* vacuum-separated HfO2 (101) slab containing 8 cation planes and constructed from the non-centrosymmetric orthorhombic structure (space group Pca2_1), polar axis c, with 1 × (O replaced by 2 Cl) on each face per 36 Å² cell: r²SCAN+rVV10 (remark: not checked against measurements; it may have no barrier to the lower form; only metastable) interlayer separation Δz between cation planes 7 and 8 (plane 1 at the positive polar surface) 1.681 Å